First-principles data

Within r2SCAN meta-GGA, a (110)-oriented surface of Ti2WRu (space group P4/mmm, #123) (6.5 Å thick layer) is found to have a ⟨dNN⟩ of 2.639 Å, a distance between the top and bottom atomic planes of the slab of 4.358 Å and a smallest interatomic separation of 2.583 Å.

A (110)-oriented surface of Ru3CoNiAl5 (space group P4mm, #99) (6.3 Å thick layer) was studied in r2SCAN meta-GGA (remark: doubtful: it includes the strain energy of another functional's geometry), where its surface formation energy equals 2.3 J/m^2.

Within HSE06 hybrid DFT, a (11-20)-oriented surface of Mg2Cd3SSe4 (space group R3m, #160) (6.3 Å thick layer) is found to have an ionization potential (IP) of 6.3 eV.

Within HSE06 hybrid DFT, a 2D form of MgGe2I6 (space group C2/m, #12) (2-layer-thick film) is found to have a calculated electronic band gap of 3.0 eV.

Within SevenNet-l3i5 (machine-learned potential), FeNiTi2O6 (space group R3, #146) is found to have a Voigt–Reuss–Hill shear modulus of 40.56 GPa, a Young's modulus (Voigt–Reuss–Hill average) of 112.6 GPa, a Γ-point frequency of the computational cell's topmost phonon branch of 651.1 cm⁻¹, an enthalpy of mixing ΔH_mix from the R-3 end members NiTiO3 and FeTiO3 of 9.535 meV per atom, a VRH Poisson's ratio of 0.388 and a vL (polycrystal) of 6.806 km/s.

Within DFT (PBEsol), an Al_{Ga} center in CaRh2GaSi (space group I4mm, #107) (substituted fraction x = 1/5) is found to have a ΔE_sub of 0.0 eV.

La3Te2S (space group P-3m1, #164) was studied in r2SCAN meta-GGA, where its atomic volume equals 31 Å3/atom.

A (100)-oriented surface of trirutile NiSb2O6 (7.0 Å thick layer) was studied in HISS, where its ionization potential (IP) equals 9.4 eV.

The (110) surface of Pt2Ni3 (space group I4/mmm) (7.6 Å film) was studied in HSEsol (remark: doubtful: the cells may be in different spin or electronic states, so their differences needn't come from the stated change), where its DOS within ~0.2 eV of EF equals 0.291 states/eV per atom, its spin polarization near EF equals -7.48 % and its largest atomic spin magnetic moment equals 1.277 μ_B.

Within vdW-DF-cx, a B_{N} center (site 3 of 3) in Sc4HfN5 (space group Immm, #71) (B doping level: 20%) is found to have a DOS within ~0.4 eV of EF of 0.299 states/eV per atom.

A Ti_{Y} center in double perovskite Ba2YSbO6 (space group Fm-3m, #225) (substituted fraction x = 1/4) was studied in HSE06 hybrid DFT, where its calculated largest energy gap near the Fermi level equals 2.800 eV, its calculated HOMO-LUMO energy gap ΔEHL equals 2.800 eV, its cell spin magnetic moment equals 1 μ_B and its largest atomic spin magnetic moment equals 0.806 μ_B.

Within HSE06 hybrid DFT, a (001)-oriented surface of Pd2Ni (space group Immm, #71) (12.2 Å thick layer) is found to have a DOS within ~0.2 eV of EF of 0.330 states/eV per atom and a spin polarization near EF of -36.80 %.

Within PBEsol+DMFT, ScCoH3 (space group Cmcm, #63) is found to have a largest screened d-shell local moment in the paramagnetic phase of 0.229 μ_B and a largest instantaneous d-shell magnetic moment of 1.368 μ_B.

The (010) surface of Ag5Al (space group Cmmm) (18.1 Å film) was studied in r2SCAN meta-GGA, where its surface formation energy equals 1.0 J/m^2.

Within revTPSS, the (11-20) surface of AgF2H (space group R-3m) (3.7 Å film) is found to have an E_vac − E_CBM of 3.6 eV.

Within DFT (PBEsol), a B_{i}^0 center in Sr2Rh5Zn5 (space group Pmmm, #47) (24-atom supercell, referenced to the pure elements) is found to have a formation energy E_f of 0.2 eV.

The (100) surface of Nb5Mo4 (space group I4/mmm) (14.4 Å film) was studied in DFT (PBEsol), where its work function φ equals 4.0 eV.

Within DFT (PBEsol), BaY2S3 (space group P-3m1, #164) (remark: without LO-TO splitting) is found to have a highest Γ-point phonon frequency of 291 cm⁻¹.

CdMg2Zn2O5 (space group C2) was studied in SCAN, where its optical absorption threshold at 10 per micron equals 3.200 eV, its 589 nm reflectivity equals 12.66 %, its optical constant n at 589 nm equals 2.072, its extinction coefficient at 589 nm equals 0.228, its optical constant n at 193 nm equals 1.993 and its extinction coefficient at 193 nm equals 0.459.

Cd substituting for Sb (3-fold site) in stibnite Sb2S3 (space group Pnma) (1 in 16) was studied in rVV10, where its ΔE_sub equals 0.5 eV.

Within DFT (PBEsol), Cs2ZnSbH (space group P2_1/m, #11) (remark: doubtful) is found to have an electron band mass of 0.76 m_0.

An In_{i}^0 center in Y4Ni2InSn4 (space group P-1, #2) (33-atom supercell) was studied in SOGGA11, where its DOS within ~0.4 eV of EF equals 0.500 states/eV per atom.

Hf4SiN3 (space group P63/mmc) was studied in r²SCAN+SOC, where its DOS within ~0.4 eV of EF equals 0.354 states/eV per atom.

A V_{Pt}^0 center (site 1 of 4) in Ti2Pt9Zn (space group P4/mmm, #123) (24-atom supercell, referenced to the pure elements) was studied in PET-MAD-S 1.6 (machine-learned potential), where its formation energy E_f equals 1.6 eV.